With r²SCAN ΔSCF, we obtain for the Cu-S pair (Cu_i–S_O) in monoclinic HfO2 (charge -1, on the O site with 3 Hf at 2.04 to 2.14 Å, atom: S with 4 Hf at 2.38 to 2.69 Å, 1 Cu at 2.49 Å and 7 O at 2.57 to 3.00 Å, part of the defect) (remark: such values missed their lab check, which had only other elements) a core-level S 2p binding-energy shift (relative to S on O's site at charge 0) of -0.23 eV, an initial-state part of the S 2p shift (relative to S on O's site at charge 0) of 0.01 eV and a final-state (screening) part of the S 2p shift (relative to S on O's site at charge 0) of -0.24 eV.

With ωB97M-V/SMD//B3LYP-D4, we obtain for Si-Br hydrolysis of Si(SiH3)3-Br by H2O (halogen-etched Si cluster model, aqueous) (1 extra explicit H2O, pure water, associative mechanism) (remark: this method missed its lab check) an electronic energy of the reactant complex relative to the separated reactants of -23.2 kJ/mol, an electronic energy of the first transition state relative to the separated reactants (Si-O forms) of -23.3 kJ/mol, an electronic energy of the intermediate relative to the separated reactants (adduct) of -28.3 kJ/mol and an electronic energy of the product complex relative to the separated reactants of -8.0 kJ/mol.

Calculations on a freestanding anatase-phase (I41/amd) TiO2 nanosheet with (101) faces and 6 cation layers (In-doped on Ti sites in a 2×1 cell, 2 In and 1 O vacancy per 39 Å² cell, bare, dopants in the outermost cation layer) with r²SCAN+rVV10 (remark: not checked against measurements) yield a mean effective coordination number of In of 4.9, a mean bond length of In of 2.109 Å, a mean Bader charge of In of 1.94 e, a shortest distance from In to In of 3.06 Å, a shortest distance from In to O vacancy of 1.01 Å and a mean change in the bond vectors far from the dopants of 0.01 Å.

Calculations on In replacing Si near the amorphous SiO2/amorphous InGaZnO4 interface (structural model 2) (layer: amorphous SiO2, distance from interface 1: 3.0 Å, bonded atoms: 4 O) with HSE06 (remark: one site in one model; a metastable level; this method missed its lab check) yield a vertical level above valence band of amorphous InGaZnO4 (charge 0 to -1) of 2.80 eV, a relaxation energy after the vertical transition (charge 0 to -1) of 1.94 eV and a mass-weighted displacement ΔQ between the charge states (0/-1) of 7.8 amu^½ Å.

With HSE06, we obtain for interstitial Zn in zinc-blende GaAs (F-43m) (charge +1, 1 unpaired electron) (remark: from a small supercell, whose images affect the defect strongly) a distance from Zn to As (the 4 nearest As) of 2.53 Å, a stretching force constant between Zn and As (the 4 nearest As) of 3.3 eV/Å², a distance from Zn to Ga (the 6 nearest Ga) of 2.91 Å and a stretching force constant between Zn and Ga (the 6 nearest Ga) of 1.6 eV/Å².

With r²SCAN+rVV10, we obtain for a bilayer of GaSe-type GaInS2 (S-In-Ga-S from the bottom) on GaSe with its upper layer shifted 7/12 of the cell's long diagonal from AbbA AccA stacking (sites lettered from the bottom, anions in capitals, strained to a common lattice, AbbA BaaB is at 1/3) (remark: not checked against measurements) an energy relative to AbbA BaaB stacking of 11.27 meV per unit cell, an interlayer spacing between the facing atomic planes of 3.259 Å and an electrostatic potential step (vacuum above minus below) of 339.6 mV.

Calculations on an O atom (bonded to 3 In and 1 Ga; 3.22 Å from the defect) at interstitial H (charge +1; as a hydroxyl; nearest metals Ga at 2.3 Å, In at 2.4 Å, In at 2.6 Å, Ga at 2.7 Å and In at 2.9 Å) in amorphous oxide of In and Ga in the atomic ratio 1:2 with HSE06 on r²SCAN geometries (remark: such values missed their lab check; a learned potential made the glass; the sign means little, as η is near 1) yield a quadrupole coupling C_Q of ¹⁷O of 1.60 MHz.

Calculations on wurtzite GaN co-doped with Mg (8.33% of cation sites) and Ti (8.33% of cation sites) ((0001) film, -2% biaxial strain, Ga40Mg4Ti4N48 SQS cell, homogeneous polarization switching via the h-BN-like structure) with r²SCAN (remark: the same calculation in r2SCAN+rVV10 missed its lab check; real films switch at far lower fields) yield an intrinsic coercive field from the path's steepest slope (forward) of 44.1 MV/cm and an intrinsic coercive field from the path's steepest slope (backward) of 42.1 MV/cm.

Calculations on cation-anion co-doped ZrO2 (Sc on 3.12% of metal sites, H on 1.56% of anion sites) in the antipolar orthorhombic Pbca phase (fully relaxed, single Zr31ScO63H SQS) with PBEsol (remark: not checked against measurements) yield a shortest edge of the pseudocubic cell of 5.020 Å, a middle edge of the pseudocubic cell of 5.072 Å and a longest edge of the pseudocubic cell of 5.243 Å.

Calculations on a molecule of O2 occupying an interstice in an amorphous oxide of In and Zn in the atomic ratio 2:1 with HSE06 (relaxed in HSE06) (remark: a learned potential made the glass; not checked against measurements, and a related check on crystals missed) yield a standard deviation over sites beside voids of the effective correlation energy U of 0.41 eV.

With LDA, we obtain for wurtzite Al0.67Sc0.33N with 8.33% of the anions replaced by As (fully relaxed, single Al32Sc16N44As4 SQS) a longitudinal sound speed along c at open circuit of 8.53 km/s.

With rev-vdW-DF2, we obtain for the reaction MoH2Cp2* + O* → MoH2(cyclo[CCHCHCHCH])(Cp)* + OH* on Mo(111) (remark: this method puts whole depositions too far uphill; an adsorbate's ring lies on the surface, and has nearly left its metal) a reaction energy (each species adsorbed separately) of 0.31 eV.